Computed values

Q: What does DFT-HSE06 give for Cs2AsBr5 [I4mm]?
A: The calculated widest gap near the Fermi level is 3.478 eV and the calculated gap between filled and empty levels is 3.478 eV.

Task: estimate the DFT-r2SCAN result for Ba_{Rb} (4-fold site) in Rb2PdO2 [Cmc21, no. 36] (1 in 12).
Answer: calculated widest gap near the Fermi level 1.003 eV and calculated gap between filled and empty levels 0.113 eV